DFT results

- (CH3)2NNH2(ad) on a Rh(111) slab preloaded with 1.9 C5H4Et groups per nm², 1.57 nm² cell: optB88-vdW//rev-vdW-DF2 (remark: the same calculation in rev-vdW-DF2 missed its lab check on clean surfaces) adsorption energy (negative values indicate binding) -1.25 eV
- SiH3N(CH3)2 on CoSi(100), Co/Si-terminated, precovered with EtCp at 1.9 nm⁻², 1.56 nm² cell: optB88-vdW//rev-vdW-DF2 (remark: the same calculation in rev-vdW-DF2 missed its lab check on clean surfaces; an adsorbed state may be short-lived; it may split as it lands) adsorption energy (negative values indicate binding) -1.41 eV
- IrCl3 adsorbed on Ir(111) precovered with 7.8 NH per nm², 1.03 nm² cell: optB88-vdW//rev-vdW-DF2 (remark: the same calculation in rev-vdW-DF2 missed its lab check on clean surfaces; the layer rearranges into a higher form than its reference, and a lower one may exist; an adsorbed state may be short-lived; the layer has a lower arrangement that the search missed) adsorption energy (negative values indicate binding) -4.18 eV
- CH3CH(CH3)NCHCH3 adsorbed on Al/Cu-terminated η2-CuAl (001) (b < c < a axis convention): optB88-vdW//rev-vdW-DF2 (remark: the same calculation in rev-vdW-DF2 missed its lab check) adsorption energy (negative values indicate binding) -1.93 eV, ΔE_f (vs. CH4(g), NH3(g), H2(g)) 2.55 eV
- OH on fluorinated hexagonal-phase La2O3(0001) with F at a surface density of 15.0 nm⁻², coverage 0.83 per nm², intact: HSE06-D3//r²SCAN+rVV10 (remark: not checked against measurements; one of several forms of this termination; the surface is metastable, as it has a lower form; a bond of the surface opens) E_ads (negative for stable adsorption) -1.33 eV
- WF6 on the 2×1 Ge(100) surface, each dimer half SH- and half H-terminated, with the SH ends all on one side of the row, coverage 0.78 per nm², intact: r²SCAN+rVV10 (remark: not checked against measurements; the gap nearly closes, so it's sensitive to the cell and method) E_ads (negative for stable adsorption) -0.35 eV
- SiH3CH3 adsorbed at 2.9 CH2CHCH2 nm⁻² precoverage on the Ni-terminated δ-Ni2Si(100) surface (axes b<a<c), 1.05 nm² cell: optB88-vdW//rev-vdW-DF2 (remark: the same calculation in rev-vdW-DF2 missed its lab check on clean surfaces; the layer rearranges into a higher form than its reference, and a lower one may exist) adsorption energy (negative values indicate binding) -1.22 eV
- HfCp(NMe2)3 adsorbed on Si(111), with one Cl on each top Si atom, coverage 0.87 per nm², intact: r²SCAN+rVV10 (remark: not checked against measurements; the gap nearly closes, so it's sensitive to the cell and method) E_ads (negative for stable adsorption) -0.60 eV